| formula | system | functional | remark | ⁷¹Ga quadrupolar coupling constant C_Q [MHz] | quadrupolar asymmetry parameter ηQ |
|---|---|---|---|---|---|
| amorphous-phase InGaZnO4 | Ga atom (bonded to 4 O; 3.14 Å from the defect) at interstitial H (charge +1; as a hydroxyl; nearest metals In at 2.5 Å, In at 2.7 Å, Ga at 2.7 Å, Ga at 2.9 Å and In at 3.1 Å) | r2SCAN meta-GGA | such values missed their lab check; a learned potential made the glass | 12.4 | 0.83 |